Crystal  System  Method  Remark  Result
borophosphosilicate glass with three B and two P to 14 Si (modelled as Si28B6P4O75)  reaction Si-O + CH3OH → Si-OCH3 + H-O of one molecule with one Si-O bond, at one 1.62 Å bond picked as typical, with the attacked Si bonded to 4 O, and the leaving O to 2 Si at an angle of 143° to the bond  rev-vdW-DF2 on r2SCAN+rVV10 geometries  the same calculation in r2SCAN+rVV10 missed its lab check on reaction energies; the glass is a bond-switching model  net reaction energy E$_{rxn}$ (reference: molecule in vacuum and empty glass matrix, negative values favorable) 0.45 eV
amorphous GeSe2  reaction Se-Se + HCl → Se-Cl + H-Se of one molecule with one Se-Se bond, at one 2.34 Å bond picked for a low transition state and for a low product, with the attacked Se bonded to 1 Se and 1 Ge, and the leaving Se to 1 Se and 1 Ge at an angle of 101° to the bond  r2SCAN+rVV10  this method missed its lab check on reaction energies; a learned potential made the glass; the attacked bond doesn't fully break; counted from a lower form of the glass  net reaction energy E$_{rxn}$ (reference: molecule in vacuum and empty glass matrix, negative values favorable) 0.16 eV
otherwise hydrogen-terminated Ge(110) surface  reaction Ga(CH3)2* + H* → GaCH3* + CH4(g) (elimination from an adsorbed fragment; the group's CH3 leaves with the other site's H) at two bonded surface atoms (Ge-Ga(CH3)2 and Ge-H), slab model with a 1.36 nm² lateral cell  HSE06-D3(BJ)//r2SCAN+rVV10  not checked against measurements  reaction energy ΔE$_r$ to the isolated products 0.65 eV; reaction energy to the adsorbed products, before desorption 0.46 eV; energy needed to release the adsorbed product into the gas phase 0.19 eV
hydroxylated Y$_2$O$_3$ (bixbyite) (111), 3.1 bridging OH/nm^2  reaction O-H* + Y(EtCp)3 → O-Y(EtCp)2* + EtCpH (first ligand exchange), slab model with a 1.94 nm² lateral cell  rev-vdW-DF2//r2SCAN+rVV10  not checked against measurements  overall reaction energy, from separated reactants to separated products -0.33 eV; reaction energy at the most stable site found, from separated reactants to separated products -0.82 eV; E(adsorbed products) − E(separated reactants), before desorption -1.25 eV; energy needed to release the adsorbed product into the gas phase 0.92 eV